Computed values

1. the reaction CCCHO* + O* → CCCO* + OH* on Rh(100): RPBE//rev-vdW-DF2 activation barrier from the separately adsorbed reactants 0.98 eV
2. conversion of adsorbed CHCCHCCH and adsorbed oxygen into adsorbed CHCCHCC and adsorbed OH on Ir(100): optB88-vdW//rev-vdW-DF2 (remark: the same calculation in rev-vdW-DF2 missed its lab check) activation barrier from the separately adsorbed reactants 0.92 eV